Calculated properties

Crystal, Symmetry, Functional, ΔHf [eV/atom]
Cd₂InKTe₄, No. 121, PBEsol, -0.43
Ag₂F₆Pt, No. 148, PBEsol, -1.18